Crystal  Space group  System  Functional  Remark  Net spin on all the Ba atoms [electrons]  Net spin on all the Hf atoms [electrons]  Net spin on all the O atoms [electrons]  Net spin on all the Zr atoms [electrons]
monoclinic hafnia  P2_1/c  complex of a substitutional Ba impurity at the Hf site and a substitutional Zr impurity at the Hf site, charge -1, spin 1/2, about C1 symmetry  PBEsol on HSE06 geometries  this charge is never the stable one  0.03  -0.01  0.99  0.00